Relaxed structures from a DFT study of a free-standing 0.81 nm diameter [100] nanowire of OsSi (Pm-3m); 12 atoms per repeat

They can include metastable forms, forms that only their symmetry keeps from distorting, and reference structures, such as a clean host or a free molecule. Many lattices were held, and may come from another functional.

A wire (6 Os and 6 Si atoms), relaxed in PBEsol:
12
Lattice="2.9396 0 0 0 18.5 0 0 -9.25 16.0215" pbc="T F F"
Os 2.935 3.902 4.591
Si 1.464 5.448 5.732
Si 1.467 2.449 5.831
Os 2.936 1.206 7.282
Os 2.901 6.729 7.251
Os 0.012 3.967 7.351
Si 1.48 8.078 8.71
Si 1.464 2.344 8.831
Si 1.471 5.387 8.774
Os 2.9 3.862 10.114
Os 0.079 6.809 10.197
Si 1.479 5.32 11.465

A wire (6 Os and 6 Si atoms), relaxed in PBEsol:
12
Lattice="2.9396 0 0 0 18.5 0 0 -9.25 16.0215" pbc="T F F"
Os 0 3.9 4.593
Si 1.47 5.454 5.726
Si 1.47 2.444 5.83
Os 0 6.723 7.25
Os 0 1.207 7.286
Os 0 3.963 7.349
Si 1.47 8.08 8.711
Si 1.47 2.34 8.84
Si 1.47 5.39 8.776
Os 0 3.864 10.108
Os 0 6.809 10.195
Si 1.47 5.326 11.465

A wire (6 Os and 6 Si atoms, net moment 0.4 μB), relaxed in r2SCAN:
12
Lattice="2.9396 0 0 0 18.5 0 0 -9.25 16.0215" pbc="T F F"
Os 0 3.898 4.582
Si 1.47 5.435 5.733
Si 1.47 2.466 5.852
Os 0 6.741 7.243
Os 0 1.196 7.284
Os 0 3.97 7.356
Si 1.47 8.067 8.707
Si 1.47 2.347 8.821
Si 1.47 5.39 8.776
Os 0 3.858 10.127
Os 0 6.811 10.197
Si 1.47 5.321 11.452
